Within RPBE//rev-vdW-DF2, the elementary step MoO2Cl2* + Zn* → MoO2Cl* + ZnCl* on Mo(110) (remark: only an estimate, as no saddle converged) is found to have an activation barrier from the separately adsorbed reactants of 0.47 eV.
the elementary step CHCHCCH* + O* → CHCCHC* + OH* on Ir(211) was studied in RPBE//rev-vdW-DF2, where its activation barrier from the separately adsorbed reactants equals 1.28 eV.
Within r²SCAN+rVV10//rev-vdW-DF2, the reaction Ru(Me-amd)2(CO)2* + H* → Ru(Me-amd)(CO)2* + HMe-amd* on Ru(10-11) (HMe-amd: N,N'-dimethylacetamidine, Me-amd: N,N'-dimethylacetamidinate) (remark: the same calculation in rev-vdW-DF2 missed its lab check; the saddle is only one stage's, and another may be higher; DFT didn't follow the whole path) is found to have an activation barrier from the separately adsorbed reactants of 1.90 eV.
hydrogenation of the surface acac ligand to Hacac* by NH3*, leaving NH2*, on Rh(111) (Hacac: acetylacetone (enol), acac: acetylacetonate) was studied in optB88-vdW//rev-vdW-DF2 (remark: the same calculation in rev-vdW-DF2 missed its lab check), where its activation barrier from the separately adsorbed reactants equals 0.90 eV.
Within RPBE//rev-vdW-DF2, the conversion of H2O* + Cl* to HCl* + OH* on the Si termination of C49-TiSi2(021) (cell axes a < c < b) is found to have an activation barrier from the separately adsorbed reactants of 0.84 eV.